At the DFT-r2SCAN level, Ca₃YAg₄ in P4/mmm, #123 shows a R at λ = 450 nm of 45 %, a R at λ = 550 nm of 57 %, a R at λ = 633 nm of 59 % and a R at λ = 650 nm of 59 %.
At the DFT-r2SCAN level, Ca₄Cu₃Ga in Pmm2, #25 shows a R at λ = 450 nm of 55 %, a R at λ = 550 nm of 66 %, a R at λ = 633 nm of 68 % and a R at λ = 650 nm of 69 %.